DFT results

Calculations on NbOI$_{2}$-type monolayer NbOI$_{2}$ (relaxed from a polar start) with GGA-PBEsol (remark: not checked against measurements) yield a lattice constant along the metal-oxygen chain axis of 3.860 Å, a lattice constant along the halogen-bridged axis of 7.466 Å, an out-of-plane distance Δz between the two surface atomic planes of 4.55 angstrom, a metal dimerization (long minus short metal-metal distance across the halogen bridges) of 1.245 Å, a 2D electric polarization in the plane of the sheet of 45 pC/m and a Z$_{eff}$ per metal atom over its polar displacement of 10.4 e. With DFT-LDA, we obtain for the NbOI$_{2}$-type NbOBr$_{2}$ monolayer (at +1% biaxial strain, relaxed from a polar start) (remark: not checked against measurements) a lattice constant along the metal-oxygen chain axis of 3.852 Å, a lattice constant along the halogen-bridged axis of 6.972 Å, an out-of-plane distance Δz between the two surface atomic planes of 4.13 angstrom, a metal dimerization (long minus short metal-metal distance across the halogen bridges) of 0.975 Å, a 2D electric polarization in the plane of the sheet of 103 pC/m and a Z$_{eff}$ per metal atom over its polar displacement of 10.4 e.